DFT results

At the DD-r2SCAN level, Cr on Si's site in diamond cubic Si (Fd-3m) (net spin 2 μB at charge 0 and 3 μB at charge -1) (remark: may be a broken-symmetry spin state) shows a transition level above valence band (0/-1) of 0.92 eV and a transition level below conduction band (0/-1) of 0.23 eV.
At the r²SCAN level, monoclinic P21/c Hf0.5Zr0.5O2 with 18.8% cation-site Tm doping and 4.69% of O sites vacant for charge compensation (fully relaxed Hf13Zr13Tm6O61 supercell, one special quasi-random structure) (remark: not checked against measurements) shows a shortest edge of the pseudocubic cell of 5.196 Å, a middle edge of the pseudocubic cell of 5.218 Å and a longest edge of the pseudocubic cell of 5.345 Å.